Computed values

HfSnSi2O8 in Immm was studied in MACE-MPA-0+D3(BJ) (machine-learned potential) (remark: doubtful: the cell and its end members may not have kept one structure), where its energy of mixing from SnSiO4 and HfSiO4 in the Cmmm structure equals 4.149 meV/atom.